Calculated properties

When an O atom (neighbours Ga at 1.84 Å (which has 4 O), Zn at 1.97 Å (4 O), In at 2.08 Å (3 O); 2.93 Å from the defect) at an O vacancy holding one H (charge -1; as H on metal; the missing O was bonded to 1 In and 3 Zn; nearest metals In at 1.6 Å, In at 1.8 Å, Zn at 2.0 Å, Zn at 3.6 Å and In at 3.9 Å) in amorphous InGaZnO4 quenched at 270 K/ps is calculated with r2SCAN ΔSCF (remark: not checked against measurements; a learned potential made the glass; metals trap two of the electrons, and in HSE06 such forms are almost never as stable as charge +1; includes a lasting rearrangement of the glass; without the cell's charged background, about 0.2 eV higher per unit of positive charge), the O 1s BE shift vs. mean O BE of the defect-free film is 0.64 eV.